ordered Hf₀.₅Zr₀.₅O₂ in Pc, Co_Hf, total spin moment of 3 μB in the -2 charge state and 2 μB in the -3 charge state | HISS | mass-weighted structural difference ΔQ = (Σ m_i ΔR_i²)^½ between charge states -2 and -3: 3.75 amu^½ Å | ΔR_max between charge states -2 and -3: 0.39 Å
HF attack on a Ge(SiH₃)F₂-SiH₃ cluster representing SiGe with Ge–Si bond rupture in aqueous medium, explicit solvation by 3 extra waters, 1 molar etchant, direct channel, not via an adduct | r²SCAN-D4/SMD//B3LYP-D4 (remark: this method missed its lab check) | free energy of the pre-reaction complex with respect to the isolated reactants at 25 °C: 19.2 kJ/mol | ΔG‡ relative to separated reactants (Ge–F forming, Ge–Si breaking, 3 H transfers, 25 °C): 151.1 kJ/mol | relative Gibbs energy of the post-reaction complex (25 °C, separated reactants as zero): -7.8 kJ/mol
F-terminated Si(100)-(2×1) (one F per dimer atom), In atom (in C2H6In; bonded to 2 C, and to F of the surface) of reacted InMe3 (split into C2H6FIn (with F from the slab, with no bond to the surface) and CH3 (on Si)), coverage = 0.85/nm2 | r²SCAN+rVV10 (remark: other products may be lower) | internuclear distance of the indium-carbon bond: 2.12 Å | length of the In-F bond to the substrate: 2.11 Å | Δz above the uppermost heavy atom of the adsorbate-free surface: 1.0 Å
amorphous In-Ga-Zn oxide (In:Ga:Zn = 10:1:1), O atom (bonded to 4 In; 3.19 Å from the defect) at an O vacancy holding two H (charge +2; as one H on metal and a hydroxyl; the missing O was bonded to 2 In, 1 Ga and 1 Zn; nearest metals In at 2.1 Å, Zn at 2.2 Å, In at 2.2 Å, Ga at 2.4 Å and Ga at 3.7 Å) | LAK on r²SCAN geometries (remark: such values missed their lab check; a learned potential made the glass) | ¹⁷O NMR quadrupolar coupling parameter C_Q: -2.85 MHz
isolated neutral Cr–W diatomic system, most stable electronic state found, E = 0 for the dissociated atoms | scalar-relativistic LDA (remark: not checked against measurements) | interatomic potential at 0.7 Å: 655.2 eV | interatomic potential at 0.8 Å: 362.9 eV | interatomic potential at 0.9 Å: 204.5 eV
substrate-free 1L-SnO with one adsorbed Au atom | HSE06 (remark: not checked against measurements) | binding energy of the free neutral atom to the sheet (positive if bound): 1.32 eV
4H-silicon carbide, Co_Si, at the h site of Si, total magnetic moment 1 μ_B for q = 0 and 2 μ_B for q = -1, metastable configuration for q = -1 | DD-r²SCAN | mass-weighted structural difference ΔQ = (Σ m_i ΔR_i²)^½ between charge states 0 and -1: 0.77 amu^½ Å | ΔR_max between charge states 0 and -1: 0.08 Å
HCl attack on a Ga(OH)₂(H₂O)-SbH₂ cluster representing GaSb with Ga–Sb bond rupture in aqueous medium, 3 extra explicit H2O, [preassociated etchant] = 1 M, via initial coordination of the entering group to the metal | ωB97M-V/SMD//B3LYP-D4 (remark: this method missed its lab check; includes the metal's uptake of water; the metal may hold too few waters) | E_elec(PC) rel. to isolated reactants: -81.3 kJ/mol